Calculated properties

With BEEF-vdW, we obtain for Pb_In in In₃Pd₄ [R3̄, rhombohedral] (1 out of 12) (remark: doubtful: it includes the strain energy of another functional's geometry) a substitution energy of 0.77 eV.
With rVV10, we obtain for MgGeF4 [P1] a lowest optical phonon at the zone centre (negative if imaginary) of 58.38 cm⁻¹.